r²SCAN predicts that a complex of B substituting for Si and antisite C on the Si sublattice in 3C-carborundum (3C polytype, charge 0, Cs symmetry, local vibrational mode: the 5th highest of 6, in a phonon gap) (remark: its lab check passed, but had no case like this) has a change in harmonic wavenumber when the defect's carbon-12 atom is replaced by carbon-13 of -3.7 cm^-1.